Calculated properties

Crystal & Space group & Case & Functional & Remark & Result \\
\hline
gas-phase reaction MoCp2 + SiH(OSiH3)3 → MoH(Si(OSiH3)3)Cp2 & - & second reactant: a molecular model of a hydride; surface modeled: silica & ωB97M-V//ωB97X-D3(BJ) & not checked against measurements & TS enthalpy relative to isolated reactants (triplet surface, T = 298 K) 17.8 kJ mol⁻¹ \\
vanadium(IV) carbide (VC) & Fm-3m & oxygen in an interstitial position, kick-out configuration with O on the C site, in equilibrium with 1 bar O2, provided no compound precipitates & RPBE on rescaled r2SCAN geometries & not checked against measurements; run without spin, though r2SCAN would give the crystal moments & base-10 logarithm of the solid solubility of oxygen at 100 °C in atoms per matrix atom -11.5; base-10 logarithm of the solid solubility of oxygen at 400 °C in atoms per matrix atom -8.1; base-10 logarithm of the solid solubility of oxygen at 800 °C in atoms per matrix atom -6.4 \\
polar orthorhombic (Pca21) HfO2 with Ho on 12.5% of the cation sites and compensating vacancies on 3.12% of the O sites & - & stress-free, one quasi-random Hf28Ho4O62 cell, uniform polarization reversal through the tetragonal structure & HSE06 on r2SCAN+rVV10 geometries & not checked against measurements & polarization reversal barrier 38.3 meV per formula unit \\
SiH3CH3 adsorbed on Si-terminated IrSi(011) (axes b < a < c) precovered with 4.4 PF3 per nm² & - & supercell area of 1.57 nm² & rev-vdW-DF2 & this method missed its lab check on clean surfaces & adsorption energy ΔE_ads (exothermic negative) -0.27 eV \\
Ga3AlP4 & P-43m & Rh on Al's site, an ordered alloy & r²SCAN & the spin is unsure; a lower state may be missing & N_unpaired (q = +1) 1; on-site magnetic moment of Rh in the +1 charge state, integrated over the PAW sphere 0.36 μB \\
gaseous SiF2Cl & - & name: chlorodifluorosilyl radical & binary-encounter-Bethe (BEB) theory on G0W0 levels//ωB97X-D3(BJ) & not checked against measurements & total ionisation cross section σ_ion for 12 eV electrons 0.112 Å²; total ionisation cross section σ_ion for 15 eV electrons 0.588 Å²; total ionisation cross section σ_ion for 20 eV electrons 2.03 Å²; total ionisation cross section σ_ion for 30 eV electrons 4.60 Å²; total ionisation cross section σ_ion for 50 eV electrons 6.99 Å²; total ionisation cross section σ_ion for 70 eV electrons 7.74 Å² \\
hydroxylated α-cristobalite SiO2(101) (single silanols, 4.9 OH/nm²) & - & band of the bend of OH bonded to Si (the lower in wavenumber of 2 such; one mode per cell) at the reacting site after the step O-HfCl3* + tBuOH → O-HfCl2(OtBu)* + HCl (earlier: HfCl4 binds at O-H and loses Cl as HCl), 1.6 nm² surface cell & PBEsol & not checked against measurements; the product may have lower forms; rough, from few k-points & sum of the two in-plane components of the infrared intensity per cell 8.8 km/mol \\
wurtzite AlN & P63mc & Hf on Al's site next to Si on Al's site, charge +1, spin 1/2, about C1 symmetry, nucleus: Al with 4 N at 1.86 to 1.89 Å, 3.18 Å from the atom with the most spin & r2SCAN on HSE06 geometries & sensitive to the k-mesh & ²⁷Al nuclear quadrupole coupling constant (NQCC) -1.97 MHz; site spin magnetisation (Voronoi-cell integration) 0.015 electrons \\
polar orthorhombic (Pca21) Hf0.5Zr0.5O2 with Sn on 6.25% of the cation sites & - & (111) film at +2% biaxial strain, one quasi-random Hf15Zr15Sn2O64 cell, uniform polarization reversal with the polar and spacer layers swapping roles & HSE06 on r2SCAN+rVV10 geometries & not checked against measurements; may be too low, as this method's own top may lie elsewhere; another path to the same state is lower & polarization reversal barrier 13.5 meV per formula unit \\
gaseous TaClBr3 & - & name: tribromochlorotantalum & G0W0@ωB97X-D3(BJ)//ωB97X-D3(BJ) & not checked against measurements & ionisation energy of occupied level 7, counted from the highest, degenerate levels grouped 12.6 eV; ionisation energy of occupied level 8, counted from the highest, degenerate levels grouped 12.9 eV; ionisation energy of occupied level 9, counted from the highest, degenerate levels grouped 13.0 eV; ionisation energy of occupied level 10, counted from the highest, degenerate levels grouped 13.1 eV; ionisation energy of occupied level 11, counted from the highest, degenerate levels grouped 13.2 eV; ionisation energy of occupied level 12, counted from the highest, degenerate levels grouped 14.1 eV \\
ordered Hf0.5Zr0.5O2 & Pc & oxygen monovacancy adjacent to a magnesium dopant on a hafnium site, polar orthorhombic phase, Hf and Zr in alternate (001) planes, charge +1, spin 1/2, on the O site with 2 Hf and 1 Zr at a mean 2.11 Å, about C1 symmetry, nucleus: O with 2 Zr at 2.03 to 2.29 Å and 1 Hf at 2.11 Å, 2.55 Å from the atom with the most spin & r2SCAN on HSE06 geometries & this charge is never the stable one; in a test radical the isotropic part was over 25% off the all-electron value & a_iso(¹⁷O) -21.2 MHz; ¹⁷O anisotropic hfi parameter (A∥ − a)/2 -20.0 MHz \\
aluminum and chlorine co-doped monoclinic Hf0.5Zr0.5O2 (P21/c) with cation-site and anion-site dopant fractions of 6.25% and 3.12% respectively & - & fully relaxed Hf15Zr15Al2O62Cl2 supercell, one special quasi-random structure & HSE06 & not checked against measurements & calculated band gap Eg (counting any defect levels) 5.44 eV \\
F- and NH-terminated amorphous Si3N4 (4.3 and 4.3 per nm², respectively) & - & surface Si atom (bonded to 3 N, and to O of the adsorbate; 2.1 Å below the adsorbate-free surface's top heavy atom) beside reacted O2 (split into O (on N) and O (on Si)), areal coverage of 0.86 per square nanometer & r2SCAN on r2SCAN+rVV10 geometries & one small patch, and a learned potential made the glass; the surface is metastable, as it has a lower form; other products may be lower & ground-state partial charge on Si from Bader analysis 3.10 e; Bader charge on core-ionised Si, counting the hole's positive charge 3.12 e \\
α-PdCl2(110) slab & - & reaction Pd(CF3COO)2* → Pd vacancy + Pd(CF3COO)2(g) at a top Pd atom (originally bonded to 4 Cl), 1.55 nm² supercell & HSE06-D3(BJ)//r2SCAN+rVV10 & not checked against measurements & energy required for desorption of the etch product 3.90 eV \\
amorphous In-Ga-Zn oxide (In:Ga:Zn = 1:4:1) & - & Ga atom (bonded to 4 O; 3.40 Å from the defect) at interstitial H (charge -1; as H on metal; nearest metals Ga at 1.6 Å, Zn at 2.7 Å, Ga at 3.1 Å, Ga at 3.2 Å and Zn at 3.3 Å) & r²SCAN & not checked against measurements; a learned potential made the glass; usually not the lowest form at this charge; without the cell's charged background, about 0.2 eV higher per unit of positive charge; with the core hole its sign may differ & initial-state ΔBE(Ga 1s) vs. the Ga mean in the defect-free film 0.01 eV; initial-state Ga 1s core-level shift (CLS) from the same atom's binding energy in the pristine structure -0.26 eV \\
Zr(CH3)Br3* on Al-terminated D0₂₃ (tI16) ZrAl3(110) & - & - & rev-vdW-DF2 & - & net Bader charge of the adsorbate -1.39 e; work function change upon adsorption at one adsorbate per 1.47 nm² 0.01 eV; wavenumber of the stiffest harmonic adsorbate mode 3002 cm-1 \\
a-In–Ga–Zn–O with cation ratio In:Ga:Zn = 4:1:1 & - & In atom (bonded to 6 O; to 7 O without the defect; 2.58 Å from the defect) at an O vacancy holding one H (charge +1; as H on metal; the missing O was bonded to 3 In and 1 Zn; nearest metals In at 2.2 Å, In at 2.3 Å, Zn at 2.5 Å, In at 2.6 Å and Ga at 3.3 Å) & r²SCAN & not checked against measurements; a learned potential made the glass; without the cell's charged background, about 0.2 eV higher per unit of positive charge; with the core hole its sign may differ & initial-state ΔBE(In 1s) vs. the In mean in the defect-free film 0.28 eV; initial-state In 1s core-level shift (CLS) from the same atom's binding energy in the pristine structure 0.24 eV \\
gaseous TeH(NCO) & - & name: hydrido(isocyanato)tellurium & binary-encounter-Bethe (BEB) theory on G0W0 levels//ωB97X-D3(BJ) & not checked against measurements & total ionisation cross section σ_ion for 10 eV electrons 0.294 Å²; total ionisation cross section σ_ion for 12 eV electrons 0.831 Å²; total ionisation cross section σ_ion for 15 eV electrons 1.99 Å²; total ionisation cross section σ_ion for 20 eV electrons 4.11 Å²; total ionisation cross section σ_ion for 30 eV electrons 7.13 Å²; total ionisation cross section σ_ion for 50 eV electrons 9.50 Å² \\
electron-induced fragmentation of a free Pt(O2CH)2 molecule into Pt(O2CH) + O2CH⁺ + 2e⁻ with the ion in a rearranged structure & - & - & CCSD(T)//ωB97X-D3(BJ) & not checked against measurements & thermodynamic energy threshold E_thr at 0 K 12.35 eV \\
Ga_W substitutional defect in amorphous Ni55W45 & - & unweighted average over sites & r²SCAN & not checked against measurements; a learned potential made the glass; only 1 site gave a value & substitution energy relative to bulk Ga and bulk W -0.21 eV \\
hydroxylated monoclinic HfO2(001), with 7.6 bridging OH per nm² & - & F atom (bonded to Hf of the surface) of reacted ClF3 (split into ClF2 (on Hf and O) and F (on Hf)), coverage 0.95 per nm² & r2SCAN+rVV10 & other products may be lower & adsorbate–substrate bond distance d(F–Hf) 1.98 Å; height above the topmost non-hydrogen atom of the adsorbate-free surface 0.8 Å \\
Hf2Si2O5N2 in the amorphous state & - & reaction Si-N + HCl → Si-Cl + H-N of one molecule with one Si-N bond, at one 1.75 Å bond picked for a low transition state, with the attacked Si bonded to 2 O and 2 N, and the leaving N to 3 Si at angles of 110° and 120° to the bond, before the molecule comes & r2SCAN+rVV10 & a learned potential made the glass & partial charge of the attacked silicon from Bader analysis 3.15 e; Bader charge q(N) of the leaving atom -2.30 e \\
wurtzite gallium mononitride & P63mc & hydrogen in an interstitial position adjacent to a lithium dopant on a gallium site, charge +1, spin 1, about Cs symmetry, nucleus: Li with 4 N at 1.91 to 2.25 Å, 1 H at 2.01 Å and 3 Ga at 2.55 to 2.59 Å, part of the defect, 2.05 Å from the atom with the most spin & HSE06 & - & integrated p spin density inside the atomic PAW sphere 0.010 electrons \\
unmodified rhodium (111) & - & ordered monolayer of the sulfonic acid C18H38O3S (R-SO3H → RSO3* + ½ H2, R = octadecyl), molecular coverage 3.22 nm⁻², 1 per periodic cell & rev-vdW-DF2 & this kind of calculation missed its lab check; such tilts were far too large & θ_tilt of the chains (vs surface normal) 55 ° \\
Al2Sc & Fd-3m & free-standing (110) slab, 0.36 nm thick,, 3 atomic planes thick, aluminum outermost on each side & RPBE on rescaled r2SCAN geometries & - & DOS at EF 0.870 states/(eV atom) \\
tungsten monocarbide (WC) & P-6m2 & free-standing (0001) slab, 1.28 nm thick,, 9 atomic layers, W-terminated on both sides, ordered F adlayer of 6.8 atoms/nm² on the top surface & r²SCAN & this method missed its lab check on elements' work functions & average work function of the top and bottom surfaces 4.58 eV \\
atomic oxygen adsorbed on the Si–Ti-terminated (210) surface of TiSi & - & axes b < c < a, 1.0 O atoms/nm², most stable site & rev-vdW-DF2 & this method missed its lab check on pure metals & binding energy of O on the surface with respect to gaseous H2O − H2 (negative when exothermic) -1.67 eV \\
gas-phase oxidative addition CuCp + HCl → CuHCpCl & - & - & transition-state theory with Eckart tunneling on ωB97M-V//ωB97X-D3(BJ) & this method missed its lab check on rates; needs a change of spin, so may be far slower; may be far slower at low pressure; a path in another spin may be far faster & log10(k∞/cm³ molecule⁻¹ s⁻¹) at 100 °C on the triplet surface -33.7; log10(k∞/cm³ molecule⁻¹ s⁻¹) at 200 °C on the triplet surface -29.0; log10(k∞/cm³ molecule⁻¹ s⁻¹) at 300 °C on the triplet surface -25.9; log10(k∞/cm³ molecule⁻¹ s⁻¹) at 400 °C on the triplet surface -23.7 \\
amorphous In-Ga-Zn oxide (In:Ga:Zn = 2:3:1) & - & In atom (bonded to 5 O; to 6 O without the defect; 2.78 Å from the defect) at an O vacancy holding one H (charge -1; as H on metal; the missing O was bonded to 1 In, 2 Ga and 1 Zn; nearest metals Ga at 1.6 Å, Ga at 1.8 Å, Zn at 2.5 Å, In at 2.8 Å and Ga at 3.3 Å) & LAK on r2SCAN geometries & such values missed their lab check, which had only other elements; a learned potential made the glass; metals trap two of the electrons, and in HSE06 such forms are almost never as stable as charge +1; the sign means little, as η is near 1 & indium-115 quadrupolar coupling C_Q 282 MHz \\
a-In–Ga–Zn–O with cation ratio In:Ga:Zn = 10:1:1 & - & O atom (bonded to 2 In and 1 Ga; to 3 In and 1 Ga without the defect; 3.86 Å from the defect) at an O vacancy (charge 0; the missing O was bonded to 4 In; nearest metals In at 1.5 Å, In at 1.9 Å, In at 2.4 Å, In at 2.6 Å and In at 3.7 Å) & LAK on r2SCAN geometries & such values missed their lab check; a learned potential made the glass; includes a lasting rearrangement of the glass & ¹⁷O C_Q 4.83 MHz \\
bare Ta(110) & - & surface Ta atom (bonded to 10 Ta, and to O of the adsorbate; 0.1 Å above the adsorbate-free surface's top heavy atom; one of 2 alike) beside intact adsorbed iPrOH, coverage 0.81 per nm² & PBEsol ΔSCF on r2SCAN+rVV10 geometries & at best metastable, as a reacted form is lower & BE(Ta 4f7/2) relative to the Fermi edge with single-line experimental calibration 22.07 eV; XPS chemical shift of Ta 4f7/2 from the substrate component 0.51 eV \\
bare (0001) surface of α-Al2O3 & - & ordered monolayer of the phosphonic acid C11H26NO3P (R-PO(OH)2 → RPO3H* + H*, R = 11-aminoundecyl, H* on a surface anion), molecular coverage 2.56 nm⁻², 1 per periodic cell & r2SCAN+rVV10 on rev-vdW-DF2 geometries & not checked against measurements; protons moved, so the layer isn't quite the equation's product; includes a rearrangement of the surface & average reaction energy per adsorbate (uncoated surface and gas as reference, negative = favourable) -5.45 eV \\